DFT results

RbCuMnTe2 (I-4m2) by r2SCAN+rVV10 => lowest antisite pair formation energy 0.31 eV
CdZnTe2 (I-42d) by DFT-r2SCAN => lowest antisite pair formation energy 0.10 eV
HfAs2 (Pnma) by DFT-r2SCAN => lowest antisite pair formation energy 3.21 eV
ThCr2Si2-type SrPd2Sb2 (I4/mmm) by r2SCAN+rVV10 (remark: another defect is cheaper) => lowest antisite pair formation energy 1.92 eV